{"compound": "Ag4Au4Ba3", "space_group": "Immm", "system": "(110)-oriented surface", "method": "r2SCAN", "specific surface energy [J m-2]": 0.60}
{"compound": "NbFe3Ni12", "space_group": "Im-3m", "system": "(211) surface", "method": "r2SCAN", "specific surface energy [J m-2]": 2.60}
{"compound": "BF5Mn", "space_group": "C2/c", "system": "(010)-oriented surface", "method": "r²SCAN+U", "specific surface energy [J m-2]": 0.30}
{"compound": "Na5Gd4Si4O16F", "space_group": "I-4", "system": "(211) surface", "method": "r2SCAN", "specific surface energy [J m-2]": 1.07}